Simulation summary

According to HSE06 on r²SCAN geometries, a Zn atom (bonded to 4 O at 1.91 to 2.03 Å) in reduced-density amorphous InGaZnO4 (ρ = 5.24 g cm⁻³) (defect-free, quenched sample 2) (remark: such values missed their lab check; a learned potential made the glass) has a ⁶⁷Zn C_Q of 20.2 MHz.